DFT results

Q: What does DFT (r2SCAN) give for a neutral v_Te center (site 1 of 2) in IrLa4PdTe2 (P2/m) (32-atom supercell)?
A: The average outward relaxation of the first-neighbor shell around the defect is 0.038 Å and the max. displacement of host atoms is 0.053 Å.

Task: estimate the hybrid DFT (HSE06) result for a Ga_Zn center (6-fold site) in SrZn5 (P6/mmm) (1-in-30 replacement).
Answer: substitution energy -0.11 eV

Q: What does MACE-MPA-0 (machine-learned potential) give for the (010) surface of CaBiS2Br (C2/m) (4.0 Å film)?
A: The E_surf is 0.27 J m-2.

Q: What does HSE12s give for the (110) surface of Au4MgTi (P4/mmm) (film thickness 9.6 Å)?
A: The E_vac − E_F is 4.45 eV.

Task: estimate the hybrid DFT (HSE06) result for the (110) surface of Ag2STe (Cmc2_1) (film thickness 12.2 Å) (remark: doubtful: it includes the strain energy of another functional's geometry).
Answer: E_surf 0.31 J m-2

Q: What does DFT (r2SCAN) give for a neutral C_i center in Fe3Sn7 (Im-3m) (40-atom supercell)?
A: The max. displacement of host atoms is 0.321 Å.

Q: What does DFT (r2SCAN) give for the (100) surface of RbAgO2 (C2/c) (9.8 Å film)?
A: The computed lowest direct band-gap energy E_dir is 0.924 eV.

Task: estimate the PET-OMAD-S (machine-learned potential) result for Ge2LaRh4 (P4_2/mnm).
Answer: mean atomic volume 16.5 Å³ per atom